Simulation summary

- Co4Mg3Si4 (I-43m): r2SCAN Co-3d N(E_F) per eV per Co atom 0.58, Si-3p N(E_F) per eV per Si atom 0.29
- Ba2Cu3O6 (P2/m): r2SCAN shifted to the HSE06 gap n(0) 2.44, high-frequency relative permittivity 5.96, refractive index at 589 nm 3.24, Δn(λ → ∞) 1.002, birefringence (λ = 589 nm) 2.910, direct optical absorption onset E_onset at 1 μm⁻¹ 1.68 eV
- Ge2La2Rh (C2/m): r2SCAN ħω_p 2.58 eV, √⟨v_F²⟩ 3.10 ×10⁵ m/s, bulk resistivity × electron mean free path 25.3 ×10⁻¹⁶ Ω m², minimum plasma frequency 1.79 eV, highest plasma frequency ω_p in any direction 3.06 eV, ρλ along the most favorable axis 20.3 ×10⁻¹⁶ Ω m²
- AgScSn (P6_3mc): HSE06 calculated E_g 0.00 eV